First-principles data

Crystal, System, Theory, Remark, Intensity-weighted centroid of the harmonic frequencies [cm-1]
(101) surface of α-cristobalite SiO2 with 4.9 Q³ silanols/nm², "band of the umbrella of CH3 bonded to Si (3 modes per cell) at the reacting site before the step O-SiMe3* + InMe3 → O-InMe2* + SiMe4 (earlier: SiMe3(NMe2) binds at O-H and loses NMe2 as HNMe2), computational cell 1.6 nm² in area", rev-vdW-DF2, such values missed their lab check in r2SCAN+rVV10, 1243